Calculated properties

1. AlSb in F-43m, in shear on (111) along [1-10], other stresses relaxed: r2SCAN meta-GGA minimum Al–Sb distance at maximum stress among atoms that are neighbors in the unstrained crystal 2.64 Å, largest separation of initially neighbouring aluminum and antimony atoms at the highest stress reached 2.75 Å